Calculated properties

BLYP run on TaNb₆Au (Pm3̄) (remark: doubtful: the average over energy may be far from the value at the Fermi level itself, and can even change the other way) finished: electronic density of states near the Fermi level (within about 0.2 eV) = 1.435 states/eV per atom
optPBE-vdW run on TaMoRu₄Pt₂ (I4/mmm) finished: electronic density of states near the Fermi level (within about 0.2 eV) = 0.638 states/eV per atom, polycrystalline shear modulus in the Voigt-Reuss-Hill approximation = 168.9 GPa, E_VRH = 422.1 GPa, elastic stiffness coefficient c11 = 516.5 GPa, elastic stiffness coefficient c12 = 115.8 GPa, elastic stiffness coefficient c13 = 210.3 GPa
DFT-r2SCAN run on tetragonal germanium monophosphide (I4mm) finished: electronic density of states near the Fermi level (within about 0.2 eV) = 0.193 states/eV per atom, Fermi-surface average of vF = 15.49 10⁵ m/s, isotropically averaged Drude plasma energy = 8.232 eV, basal-plane Drude plasma energy ħω_p = 9.843 eV, intraband plasma frequency ωp (E ∥ c) = 3.086 eV, ρ0λ averaged over transport directions = 11.27 10⁻¹⁶ Ω m²
DFT-r2SCAN run on MnP-type cobalt monophosphide finished: electronic density of states near the Fermi level (within about 0.2 eV) = 0.499 states/eV per atom